r2SCAN predicts that Ba2MgCuZn2 intermetallic in Ibam has a formation energy of -0.09 eV per atom.